formula	symmetry	theory	average electron effective mass [m_e]
ordered In0.25Ga0.75Sb	#25	TASK	0.03